First-principles data

When an In atom (bonded to 6 O; 2.63 Å from the defect) at interstitial H (charge +1; as a hydroxyl; nearest metals In at 2.4 Å, In at 2.6 Å, Ga at 2.9 Å, Ga at 3.0 Å and Zn at 3.2 Å) in amorphous InGaZnO4 of low density (5.24 g/cm³) is calculated with HSE06 on r²SCAN geometries (remark: such values missed their lab check, which had only other elements; a learned potential made the glass), the ¹¹⁵In quadrupolar coupling constant C_Q is -260 MHz.